First-principles data

| Compound | Case | Functional | Bader charge of Hf (mean over 2 atoms 3.3 Å from the defect's centre) [e] | Bader charge of Hf (mean over 3 atoms 3.4 Å from the defect's centre) [e] | Bader charge of Hf (one atom 3.5 Å from the defect's centre) [e] | Bader charge of O (one atom 3.6 Å from the defect's centre) [e] | Bader charge of O (one atom 3.7 Å from the defect's centre) [e] |
|---|---|---|---|---|---|---|---|
| m-HfO2 | Vac_Hf, charge state -4 | r²SCAN | 2.63 | 2.63 | 2.63 | -1.29 | -1.30 |